Simulation summary

Vac_S[0] (site 1 of 4) in ordered Sn0.8Ge0.2S0.8Se1.2 (P3m1, trigonal) (45-atom cell) was studied in r²SCAN+D3(BJ) (remark: doubtful: the cell, or its vacuum, may be too small for this result), where its calculated widest gap near the Fermi level equals 0.470 eV and its calculated gap between filled and empty levels equals 0.470 eV.
S substituting for P in ZnSnPSb (Cc) (1 in 8) was studied in HSE06, where its calculated widest gap near the Fermi level equals 0.431 eV and its calculated gap between filled and empty levels equals 0.000 eV.
Within HSE06, the silver nickel gallium fluoride AgNi2GaF8 (Cmmm, orthorhombic) is found to have a calculated widest gap near the Fermi level of 3.254 eV, a calculated gap between filled and empty levels of 3.254 eV and a largest spin moment on one atom of 1.806 μB.
Within RS-DDH, Bi_Se (site 1 of 2) in CdZn5S4Se2 (Pm, monoclinic) (1 in 4) is found to have a calculated widest gap near the Fermi level of 0.443 eV and a calculated gap between filled and empty levels of 0.000 eV.